First-principles data

Task: estimate the r2SCAN+rVV10 result for the ligand transfer F* + Zn(CH3)2 → CH3* + ZnF(CH3), which hands CH3 to a top Hf atom (originally bonded to 5 F and 3 O) on fluorine-terminated m-HfO2(-111) with a F surface density of 18.3 nm⁻² (1.31 nm² slab cell) (remark: the starting site has a lower form; the surface is metastable, as it has a lower form).
Answer: length of the new C-Hf bond in the product 2.19 Å